Computed values

* BiCa2KO5 [Immm]: PBEsol+D3(BJ) (remark: doubtful: it includes the strain energy of another functional's geometry) E_form -2.12 eV atom⁻¹
* MnAcOTe2 [C2/m]: HSE06 (remark: not the ground state) maximum spin magnetic moment on a single atom 4.337 μB
* HfZrAsP [P63mc], Ti substituting for Zr, 1 in 8: r2SCAN+SOC (remark: doubtful: it includes the strain energy of another functional's geometry) substitutional energy 0.72 eV
* Hf4Fe4Ir2Rh2Al3In [Fmm2]: PET-OMat-S (machine-learned potential) polycrystalline shear modulus in the Voigt-Reuss-Hill approximation 94.10 GPa, isotropic Young's modulus in the Voigt–Reuss–Hill (VRH) scheme 241.1 GPa, Γ-point frequency of the computational cell's topmost phonon branch 317.3 cm^-1, enthalpy of mixing ΔH_mix from the P-4m2 end members Hf2Fe2IrRhAl2 and Hf2Fe2IrRhIn2 5.955 meV atom⁻¹, Poisson's ratio (Voigt–Reuss–Hill average) 0.281, speed of sound (longitudinal, polycrystalline) 5.091 km/s